Simulation summary

Within rMS-RPBEl, LaYSi2 (Amm2) is found to have a formation energy per atom of -0.8 eV atom⁻¹.
orthorhombic ordered Hf1.5Zr0.5Au2In (Amm2, no. 38) was studied in r2SCAN+rVV10, where its formation energy per atom equals -0.6 eV atom⁻¹.
Within HSE, orthorhombic Co4Hf3Ge2Si2 (Immm, no. 71) (remark: doubtful: it includes the strain energy of another functional's geometry) is found to have a formation energy per atom of -0.6 eV atom⁻¹.
Within vdW-DF-cx, Tl2LiAgBr2Cl2 (Pmm2) is found to have a formation energy per atom of -1.1 eV atom⁻¹.